Simulation summary

compound & method & remark & dissociation energy at 0 K [eV] \\
\hline
Br atom loss from gas-phase SbFBr2⁻ to give SbFBr⁻ & ωB97M-V//ωB97X-D3(BJ) & not checked against measurements; a ground state's spin is unsure & 2.97 \\
reaction GaH2(NH2)⁺(g) → GaH(NH2)⁺(g) + H(g) & ωB97M-V//ωB97X-D3(BJ) & not checked against measurements & 1.06 \\
the gas-phase dissociation HfF4(OH2)⁻ (in loosely held pieces) → HfF4⁻ + H2O & ωB97M-V//ωB97X-D3(BJ) & not checked against measurements & 0.46 \\
reaction WOCl4(OH2)⁺(g) → WCl4(OH2)(g) + O⁺(g) & ωB97M-V//ωB97X-D3(BJ) & not checked against measurements & 9.54 \\
reaction SO3⁺(g) → SO2⁺(g) + O(g) & ωB97M-V//ωB97X-D3(BJ) & not checked against measurements & 2.92 \\
the gas-phase dissociation SiCpH3⁺ → SiCpH2⁺ + H & ωB97M-V//ωB97X-D3(BJ) & not checked against measurements & 1.77 \\
reaction PO2(OH)⁺(g) → PO(OH)(g) + O⁺(g) & ωB97M-V//ωB97X-D3(BJ) & not checked against measurements & 6.70 \\
fragmentation of gas-phase Zn(NCO)2⁺ to NCO⁺ and neutral Zn(NCO) & ωB97M-V//ωB97X-D3(BJ) & not checked against measurements & 5.23 \\